- HfP2O6Cl2 (space group #164): G0W0+BSE binding energy Eb of the lowest-energy direct exciton 1.136 eV, n_BSE(589 nm) 1.701